First-principles data

- WO3 in P-421m: r2SCAN bulk modulus 138 GPa; vs experimental value: WO3 (P21/c): bulk modulus = 27 GPa
- Nb3InBa4O12 in No. 229: r2SCAN density 6.67 g/cm³